## CuGaSn2O6 [R3]
PBEsol results
ΔEf: -1.48 eV/atom

## HfNb3N4 [Pmm2], +0.75% biaxial strain in the (010) plane
LDA results
theoretical band gap: 0.00 eV

## monoclinic Si7C [#12], +0.75% equibiaxial strain in (001)
PBEsol results
density of states N(E) averaged over approximately EF ± 0.4 eV: 0.102 states/eV per atom
strain-induced change in total energy: 1.338 meV atom⁻¹
direction-averaged in-plane stress σip (positive for tension): 1.638 GPa

## orthorhombic GeTeO4 [#65], with the lattice vectors of SnTeO4
PBE results
theoretical direct band gap: 1.095 eV

## monoclinic W3SnS6Se2 [#6], +3% equibiaxial strain in (001)
PBE+D3(BJ) results
theoretical band gap: 0.00 eV

## GaS, sheet, +2.4% biaxial strain in its plane
r²SCAN results
VBM depth below vacuum: 6.37 eV

## cubic Tb6Cr16GeSi6 [#225]
PBE results
volume per atom: 16.0 Å³ per atom

## trigonal TiMoC [#156]
LDA results
density of states N(E) averaged over approximately EF ± 0.2 eV: 0.675 states/eV per atom
average Fermi velocity: 2.031 10⁵ m/s